Simulation summary

PBEsol+D3 gives Al3As2Sb [C222_1, #20] (remark: doubtful: it includes the strain energy of another functional's geometry) a total energy with respect to the I-4m2-ordered phase of -7.035 meV/atom.

PET-OMat-S (machine-learned potential) gives MoMnN [Fdd2] a total energy with respect to the I-4m2-ordered phase of -6.781 meV/atom.

DFT (LDA) predicts that GeSc2Te4 [Cmme, #67] has a total energy with respect to the I-4m2-ordered phase of 7.568 meV/atom.

DFT-PBEsol predicts that SnBi2Se4 [Cccm, #66] has a total energy with respect to the I-4m2-ordered phase of -8.453 meV/atom.

LAK gives HfZrTi2N4 [Fmmm, #69] (remark: doubtful: it includes the strain energy of another functional's geometry) a total energy with respect to the I-4m2-ordered phase of 6.512 meV/atom.

RPBE predicts that MgZn2O3 [C222, #21] (remark: doubtful: it includes the strain energy of another functional's geometry) has a total energy with respect to the I-4m2-ordered phase of -1.875 meV/atom.

DFT-r2SCAN predicts that Y2ScInN4 [Cccm, #66] has a total energy with respect to the I-4m2-ordered phase of -5.030 meV/atom.

DFT-PBEsol gives In3PAs2 [C2221] a total energy with respect to the I-4m2-ordered phase of -1.636 meV/atom.

GFN1-xTB (tight binding) gives InGa2N3 [C2221] a total energy with respect to the I-4m2-ordered phase of -13.55 meV/atom.

DFT-HSE06 gives In2AlAs3 [C222, #21] (remark: doubtful: it includes the strain energy of another functional's geometry) a total energy with respect to the I-4m2-ordered phase of -4.489 meV/atom.

AM05 predicts that Zn3SeTe2 [C2221] (remark: doubtful: it includes the strain energy of another functional's geometry) has a total energy with respect to the I-4m2-ordered phase of -4.531 meV/atom.

DFT-PBE gives HfSnS4 [C2/c, #15] a total energy with respect to the I-4m2-ordered phase of -11.67 meV/atom and a harmonic average of the effective mass of holes over crystal directions of 1.855 m0.

GFN1-xTB (tight binding) predicts that InGa2As3 [C222_1, #20] has a total energy with respect to the I-4m2-ordered phase of -18.27 meV/atom.

DFT (LDA) predicts that GeScBiTe4 [Cccm, #66] (remark: doubtful: it includes the strain energy of another functional's geometry) has a total energy with respect to the I-4m2-ordered phase of -17.50 meV/atom.

DFT (LDA) predicts that Ti3Pt3Ge2Si [C222, #21] (remark: doubtful: it includes the strain energy of another functional's geometry) has a total energy with respect to the I-4m2-ordered phase of -0.801 meV/atom.

DFT-PBEsol predicts that Ga3As2Sb [C222, #21] has a total energy with respect to the I-4m2-ordered phase of -1.053 meV/atom.

PBE+D4 gives Al3PAs2 [C2221] (remark: doubtful: it includes the strain energy of another functional's geometry) a total energy with respect to the I-4m2-ordered phase of -2.336 meV/atom.

DFT-HSE06 predicts that Hg3SeTe2 [C222, #21] (remark: doubtful: it includes the strain energy of another functional's geometry) has a total energy with respect to the I-4m2-ordered phase of -0.603 meV/atom.